Calculated properties

SO2Cl2 adsorbed on α-cristobalite SiO2(101) with 4.9 single silanols per nm², coverage 0.61 per nm², intact by HSE06-D3//r2SCAN+rVV10 (remark: the same calculation in r2SCAN+rVV10 missed its lab check) -> binding energy to the surface (negative if bound) -0.55 eV